formula  space group  case  method  remark  result
Cu1 Fe1 Pd3 (001) surface  Cmcm, no. 63  7.7 Å slab  GAM  doubtful: it includes the strain energy of another functional's geometry  specific surface energy 1.41 J m-2
Ag2 Pt3 (0001) surface  P-3m1, no. 164  11.8 Å slab  PBEsol  -  E_vac − E_F 5.99 eV
Cd1 Ge2 O6 Sn1 (001) surface  C2/c, no. 15  10.5 Å slab  LDA  -  ionization potential 5.97 eV
orthorhombic PdSi (110) surface  -  7.3 Å slab  r²SCAN+SOC  -  electronic density of states near the Fermi level (within about 0.2 eV) 0.288 states/eV per atom